Simulation summary

With HISS, we obtain for the (1 1 0) surface of YAlC (space group Cmcm, orthorhombic) (16.2 Å film) a density of states within about 0.2 eV of the Fermi level of 0.279 states/eV per atom.